{"compound": "RbK2Ag3C6", "space_group": "C2/m", "method": "TM", "atomic volume [A^3/atom]": 24.1}
{"compound": "LaCrOSe2(010) surface", "space_group": "C2/m, monoclinic", "system": "7.7 Å thick layer", "method": "LDA", "work function φ [eV]": 3.72}
{"compound": "Mg3Y3AgZn2", "space_group": "P31m, trigonal", "system": "neutral point defect V_Y, 27-atom supercell, referenced to the pure elements", "method": "PBEsol", "formation energy [eV]": 2.61}
{"compound": "CaZnIn5", "space_group": "P4/mmm", "system": "Ga substituting for In (12-fold site), 1 in 20", "method": "HSE06", "DOS within ~0.4 eV of E_F [states/eV per atom]": 0.380}
{"compound": "Y2V2O7", "space_group": "C2/m", "system": "S substituting for O (site 3 of 3), 1 in 21", "method": "r²SCAN", "remark": "doubtful: the cells may differ in a second way, such as a distortion that only some of them made, so their differences needn't come from the stated change", "ΔE_sub [eV]": 3.10}
{"compound": "YbIn3(111) surface", "space_group": "Pm-3m, cubic", "system": "7.9 Å thick layer", "method": "MVS", "work function φ [eV]": 3.73}
{"compound": "WMn2", "space_group": "Fd-3m, cubic", "system": "point defect Ti_Mn, 1 out of 16", "method": "HSE06", "remark": "doubtful: the cell isn't fully relaxed", "ΔE_sub [eV]": -2.10}
{"compound": "K2ZnO2", "space_group": "Ibam, orthorhombic", "system": "neutral point defect Li_i, 30-atom supercell, referenced to the pure elements", "method": "PBEsol", "formation energy [eV]": 1.27}
{"compound": "Sc2Zr3C4", "space_group": "C2/m, monoclinic", "method": "PET-OMat-S (machine-learned potential)", "formation energy per atom [eV per atom]": -0.76}
{"compound": "Na3Bi", "space_group": "P-3c1, trigonal", "system": "point defect Ge_Bi, 1 out of 6", "method": "r2SCAN+D3(BJ)-ATM", "net spin magnetization integrated over the cell [μB]": 1}
{"compound": "Mo2AsP2", "space_group": "Cm, monoclinic", "method": "PBEsol", "DOS within ~0.4 eV of E_F [states/eV per atom]": 0.251, "formation energy referenced to the P-6m2 phases of Mo2P3 and Mo2As3 [meV/atom]": 30.48}
{"compound": "Ta2Sn", "space_group": "I4/mmm", "system": "(001) surface, 9.0 Å film", "method": "PBEsol", "calculated band gap E_g [eV]": 0.00}
{"compound": "SrNiSiN", "space_group": "P4/nmm", "system": "C substituting for N, 1 in 8", "method": "PBEsol", "DOS within ~0.4 eV of E_F [states/eV per atom]": 0.349}
{"compound": "ScPd3Au3(0001) surface", "space_group": "R-3, rhombohedral", "system": "9.3 Å thick layer", "method": "r²SCAN", "DOS within ~0.2 eV of E_F [states/eV per atom]": 0.400}
{"compound": "Ba2V3O9", "space_group": "P21, monoclinic", "system": "point defect Hf_V (site 3 of 3), 1 out of 6", "method": "HSE06", "remark": "doubtful", "calculated widest DOS gap near the Fermi level E_F [eV]": 3.474}
{"compound": "Rb2AgCrCl6", "space_group": "Fm-3m, cubic", "system": "neutral point defect Rb_Ag, supercell size: 40 atoms", "method": "r²SCAN", "net spin magnetization integrated over the cell [μB]": 12, "largest atomic spin magnetic moment [μB]": 2.850}